First-principles data

1. ordered Ge₀.₅Si₀.₅O₂ [P2₁/c]: DFT-r2SCAN (remark: doubtful: it includes the strain energy of another functional's geometry) formation energy -2.36 eV per atom
2. Ga₂InScO₆ [R3]: DFT-PBE (remark: doubtful: it includes the strain energy of another functional's geometry) formation energy -2.10 eV per atom
3. Te₂TiO₆ [P2₁/c]: DFT-PBEsol formation energy -1.76 eV per atom
4. 2H delafossite CuGaO₂: DFT-PBE formation energy -1.30 eV per atom
5. SnGe₂SeTe₂ [P3m1]: MACE-MPA-0 (machine-learned potential) formation energy -0.22 eV per atom
6. Sn6Ge3Si5 [Cm]: DFT-PBE formation energy 0.12 eV per atom
7. Cd₃ZnTe₃Se [R3m]: PET-OMat-S (machine-learned potential) formation energy -0.49 eV per atom
8. Mg₃CaF₈ [Pm-3m]: PW91 formation energy -3.55 eV per atom
9. Pd₃Sb₂Se₂ [C2/m]: DFT-r2SCAN (remark: doubtful: it includes the strain energy of another functional's geometry) formation energy -0.36 eV per atom
10. Al2AsPO8 [I-4]: DFT-PBEsol formation energy -2.38 eV per atom
11. ordered Sn₀.₅Si₀.₅C [P6₃mc]: MACE-MPA-0+D3(BJ) (machine-learned potential) formation energy 0.33 eV per atom
12. yuanjiangite (SnAu): DFT-PBEsol formation energy -0.21 eV per atom; vs experiment: formation enthalpy -30.5 kJ/mol (hexagonal, 298 K)
13. ordered GaSe₀.₆₂₅S₀.₃₇₅, sheet: DFT-PBE formation energy -0.62 eV per atom
14. orthorhombic LaInO3 [Pnma]: DFT-PBEsol formation energy -2.62 eV per atom
15. zinc metasilicate ilmenite: DFT-PBE formation energy -2.13 eV per atom; vs experiment: ZnSiO3 (phase not stated): formation enthalpy -294.6 kcal/mol (298 K)
16. AlCu [P4/mmm]: PET-OMat-S (machine-learned potential) formation energy -0.17 eV per atom; vs experiment: AlCu (C2/m): formation enthalpy -9.8 kcal/mol (298 K)
17. AlInGa6Sb6As2 [Imm2]: DFT-PBEsol (remark: doubtful: it includes the strain energy of another functional's geometry) formation energy -0.11 eV per atom
18. HfPtS2Se2 [Pm]: DFT-PBEsol (remark: doubtful: it includes the strain energy of another functional's geometry) formation energy -0.87 eV per atom
19. SnO (tin monoxide) [Pmn2₁]: MACE-MPA-0 (machine-learned potential) (remark: doubtful: it includes the strain energy of another functional's geometry) formation energy -1.33 eV per atom; vs experiment: SnO (P4/nmm): formation enthalpy -280.7 kJ/mol (298 K)
20. TaSiC₂ [P3m1]: SevenNet-0 (machine-learned potential) formation energy -0.13 eV per atom
21. Be₄Mg₂P₃N [Cm]: DFT-PBEsol formation energy -0.51 eV per atom
22. PbHgBa [C2/m]: PET-OMAD-S (machine-learned potential) formation energy -0.56 eV per atom
23. RuTiCa₂O₆ [P4/mmm]: DFT (LDA) formation energy -2.79 eV per atom
24. TaN (tantalum nitride) [P6₃/mmc]: MACE-MPA-0 (machine-learned potential) formation energy -1.11 eV per atom; vs experiment: TaN (phase not stated): formation enthalpy -58.2 kcal/mol (298 K)